Computed values

Within r²SCAN, the (001) surface of SrNi2Ge2 (space group I4/mmm) (ending in half a plane of Sr over Ge) is found to have a γ<sub>surf</sub> of 1.0 J/m².
Within r2SCAN with HSE06 band edges, a sulfur interstitial in olivine-type GeMg<sub>2</sub>S<sub>4</sub> is found to have an emission FWHM at 300 K for electron capture in charge state +1 of 0.44 eV.
Within r²SCAN, the Be<sub>13</sub>Tm (110) surface (space group Fm-3c) (terminated by Be over 2 Be) is found to have a Be surface-atom displacement along the outward normal, referenced to the slab center of -0.19 Å.
Within r2SCAN with HSE06 band edges, Si on Zn's site in Cu2ZnSiSe4 (space group Pmn21) (in the growth that favours it most) (remark: further charges may be stable) is found to have a formation energy with the Fermi level at midgap of 2.02 eV.